First-principles data

Calculations on AlTc2V3 [Cmmm, #65] with DFT-r2SCAN yield an enthalpy of formation of -0.36 eV/atom.
With DFT-r2SCAN, we obtain for Mo2NiPt [Pmma, #51] an enthalpy of formation of -0.14 eV/atom.